When the (110) surface of V (Im-3m) (10.6 Å film) is calculated with DFT (PBEsol), the electronic density of states near the Fermi level (within about 0.2 eV) is 1.677 states/eV per atom.
We ran SCAN on Fe2CoNiB2 (Cm) and found that its electronic density of states near the Fermi level (within about 0.4 eV) is 0.512 states/eV per atom, its degree of spin polarisation around EF is -54.67 % and its largest atomic spin magnetic moment is 2.561 μ_B.
When a 2D slab of GeBiSbTe2Se2 is calculated with LAK (remark: doubtful: the cell and its end members may not have kept one structure), the ΔE_mix vs. isostructural 2D GeBiSbTe4 and 2D GeBiSbSe4 is 28.78 meV/atom.
When a 2D slab of Bi2InSbS6 (Cm) (2L) is calculated with HSE06@PBE, the calculated energy gap is 1.6 eV.